{"compound": "low-cristobalite SiO2 (101) facet terminated by single silanols at 4.9/nm²", "system": "surface O atom (bonded to H and Si, and to Sn of the adsorbate; 0.3 Å below the adsorbate-free surface's top heavy atom; one of 2 alike) beside intact adsorbed SnF4, coverage 0.61 × 10¹⁴ cm⁻²", "method": "r2SCAN+rVV10", "O–H bond length [Å]": 0.97, "O–Si bond length [Å]": 1.68, "d(O–Sn_ads) [Å]": 2.29}